Task: estimate the DFT (PBEsol) result for K5AuO2I2 (Pbam, orthorhombic) (pressure: 2 GPa).
Answer: m_e* 0.80 m_e

Task: estimate the MACE-MPA-0 (machine-learned potential) result for MgCdZn2O4 (P3m1) (+2.25% biaxial strain in the (0001) plane).
Answer: strain energy per atom 6.583 meV/atom and mean in-plane stress (negative in compression) 3.384 GPa

Task: estimate the DFT (PBEsol) result for Cd5S2Se2Te (I-4m2, tetragonal) (-0.75% (100) biaxial strain).
Answer: V/N 28 Å^3/atom

Q: What does DFT (PBEsol) give for Al2B2N3As (Amm2, orthorhombic)?
A: The V/N is 12 Å^3/atom.

Task: estimate the MS2 result for Al3AsSb2 (Imm2, orthorhombic) (-3% (001) biaxial strain).
Answer: calculated band gap 1.2 eV

Q: What does optB88-vdW give for NbN (Fm-3m, cubic)?
A: The mean Fermi velocity ⟨v_F⟩ is 8.344 10⁵ m/s.

Q: What does MACE-MPA-0 (machine-learned potential) give for IrNi3Ge4 (P21/m, monoclinic)?
A: The polycrystalline shear modulus in the Voigt-Reuss-Hill approximation is 53.52 GPa and the Young's modulus (Voigt–Reuss–Hill average) is 141.3 GPa.

Task: estimate the r2SCAN meta-GGA result for Pb3GeSe4 (P4/mmm, tetragonal).
Answer: unit-cell edge length a 4.286 Å, c-axis length 12.14 Å, volumetric mass density 7.518 g/cc and mean distance to the closest neighbouring atom 2.946 Å